Simulation summary

Q: What does optPBE-vdW give for triclinic Ti8MoSi3C3 [#1] (close dopant pair) (remark: doubtful: it includes the strain energy of another functional's geometry)?
A: The E_int of the pair (< 0 for attraction) is 0.029 eV.